According to HSEsol, As2 Cs2 Si1 (#132) has an enthalpy of formation of -0.52 eV atom⁻¹.

According to r²SCAN+rVV10, In2 Lu1 Se6 Tl3 (#12) has a theoretical density of 7.62 g/cm^3, an energy above the convex hull of competing phases of 35 meV per atom and a cohesive energy per atom of 3.69 eV atom⁻¹.

According to DFT-PBEsol, Ag9 Ga1 Ru10 Sc10 Zr5 (#79) has a bulk modulus K of 140 GPa.

In the lab, NaF (Fm-3m) shows a band gap of 11.6 eV (NaCl structure). According to DFT-HSE06, rock-salt NaF (Fm-3m) has a computed band gap of 8.63 eV.